Calculated properties

* InTeO3Br [P21/c]: r²SCAN+rVV10 stiffness coefficient c46 -6.5 GPa
* ZnAgSr3 [P21/m]: r2SCAN stiffness coefficient c46 0.8 GPa